RPBE gives an ordered alloy with magnesium at a site fraction x = 1/8 on the gallium sublattice of GaAs [No. 216] (neutral Ga7MgAs8 cell of symmetry F-43m, in shear on (111) along [11-2], other stresses relaxed) a true shear stress (at 1.4% shear strain) of 0.29 GPa, a true shear stress (at 3.5% shear strain) of 0.73 GPa, a true shear stress (at 7% shear strain) of 1.43 GPa, a true shear stress (at 10.5% shear strain) of 2.10 GPa, a true shear stress (at 14% shear strain) of 2.70 GPa and a true shear stress (at 17.5% shear strain) of 3.20 GPa.